Simulation summary

Task: estimate the r²SCAN result for ScTi₂NbN₄ (P2/m, #10).
Answer: resistivity times mean free path along worst axis 10.7 ×10⁻¹⁶ Ω m²

Q: What does r2SCAN+rVV10 shifted to the HSE06 gap give for La₂Te₂S (Cmc2₁, #36)?
A: The calculated onset above band gap is 0.33 eV, the onset of direct absorption at 10 per μm is 2.73 eV, the direct absorption at 589 nm is 0.73 per μm and the efficiency of an ideal solar cell 0.5 μm thick by direct absorption is 19.3 %.

Q: What does r²SCAN give for Ca6Al7O16F (I-42d)?
A: The electron density of states mass is 0.56 m_e, the effective density of conduction states at 300 K is 1e+19 per cm³, the distance to the next conduction band is 1.15 eV, the hole mass is 8.6 m_e, the hole density of states mass is 9.2 m_e and the effective density of valence states at 300 K is 7e+20 per cm³.

Q: What does r²SCAN give for La₂Mg₆Zn₃ (P6̄2m, #189)?
A: The nearest neighbours (Mg–Zn) is 2.64 Å and the nearest neighbours (La–Zn) is 3.38 Å.